First-principles data

Task: estimate the r2SCAN result for the recoil ejection of OH from the surface of 2×1 reconstructed Si0.5Ge0.5(100) surface, each dimer atom bearing one H, with O added at a density of 13.1 per square nanometre (OH launched as a whole along the outward normal, its O having 1 bond to surface Si and lying 0.26 Å below the outermost atom, 1.22 nm² surface cell, T = 0 K) (remark: not checked against measurements).
Answer: frozen-atom removal energy (to take neutral OH far away with every atom frozen) 5.85 eV

Task: estimate the r2SCAN result for the recoil ejection of HfS from the surface of reconstructed clean m-HfO2(001) surface, subsequently with S substituted for O at 2.8 nm⁻² (kick along the outward surface normal applied to HfS as a unit, bridging ligands included, 4 Hf-O, 1 Hf-S and 1 S-Hf surface bonds, Hf 1.16 Å beneath the topmost atom, 1.06 nm² supercell, T = 0 K) (remark: not checked against measurements).
Answer: frozen-atom removal energy (to take neutral HfS far away with every atom frozen) 19.49 eV

Q: What does r2SCAN+rVV10 on r2SCAN geometries give for the recoil ejection of H from the surface of H-terminated Si(100)-(2×1) (one H per dimer atom) after addition of 3.4 HF per nm² (1.18 nm² slab at 0 K, H launched along the outward normal from 1.92 Å below the top atom, 1 bond to substrate Si) (remark: the same calculation in r2SCAN missed its lab check on differences between elements' cohesive energies)?
A: The frozen-atom removal energy (to take neutral H far away with every atom frozen) is 3.52 eV.